DFT results

| Compound | Case | Theory | Remark | Quadrupole coupling C_Q of ¹⁷O [MHz] |
|---|---|---|---|---|
| low-density a-InGaZnO$_{4}$ model with ρ = 4.75 g·cm⁻³ | O atom (bonded to 2 In and 2 Zn; 3.54 Å from the defect) at interstitial H (charge -1; as H on metal; nearest metals Ga at 1.6 Å, In at 2.9 Å, Zn at 2.9 Å, In at 3.1 Å and Zn at 3.1 Å) | LAK on r²SCAN geometries | such values missed their lab check; a learned potential made the glass; the structure isn't a minimum in HSE06; usually not the lowest form at this charge; includes a lasting rearrangement of the glass | 2.50 |